Computed values

low-cristobalite SiO2 (101) facet terminated by single silanols at 4.9/nm², C atom (in C8H23OSb2Si2; bonded to 3 H and Si; one of 6 alike) of the adsorbed product of the step O-Sb(OEt)2* + Sb(SiMe3)3 → O-Sb(OEt)(Sb(SiMe3)2)* + SiMe3(OEt) (earlier: Sb(OEt)3 binds at O-H and loses OEt as EtOH), surface coverage 0.61 nm⁻² by HSE06 ΔSCF on r2SCAN+rVV10 geometries (remark: not checked against measurements; the product may have lower forms; less sure, as electrons probably drifted into a level that the hole pulls down) -> core-level C 1s binding-energy shift (relative to C bonded to 3 H and Si in gaseous Sb(SiMe3)3) 0.32 eV